First-principles data

Within DFT-PBE, a Zr_{Y} center in orthorhombic YAlO3 (Imma, orthorhombic) (1-in-8 replacement) is found to have a net μ_spin per cell of 0.999 μ_B and a largest on-site spin moment of 0.543 μ_B.